r2SCAN on r2SCAN+rVV10 geometries gives a surface Ge atom (bonded to 3 Ge, and to Cl of the adsorbate; 0.1 Å below the adsorbate-free surface's top heavy atom) beside the adsorbed product of the step Ge-H* + BCl3 → Ge-Cl* + BHCl2 on H-terminated Ge(100)-(2×1) (one H per dimer atom) (coverage 0.78 × 10¹⁴ cm⁻²) (remark: the product may have lower forms) a ground-state partial charge on Ge from Bader analysis of 0.45 e and an atoms-in-molecules (AIM) charge on Ge with the core vacancy present and its charge counted of 0.20 e. r2SCAN gives the N_O–H_i center in alpha-quartz GeO2 in P3121 (charge 0, atom: Ge with 3 O at 1.76 Å and 1 N at 1.81 Å, 1.8 Å from the defect) a ground-state q_Bader(Ge) of 2.44 e and a Ge Bader charge variation ΔQ with respect to the perfect lattice of -0.08 e. r2SCAN predicts that Ge diffusing by the vacancy mechanism in cubic AlRu in Pm-3m (starting from Ge_Ru + V_Ru, lowest-energy pair with Ge moved to the Al site) has a germanium Bader net charge in the minimum-energy state of 0.08 e, a m_Ge, lowest-energy state of 0 μB, a relaxation volume in the lowest-energy state of 2.7 Å3, a shortest Ge–Ru interatomic distance in the most stable configuration of 2.46 Å and a shortest Ge–Al interatomic distance in the most stable configuration of 2.83 Å.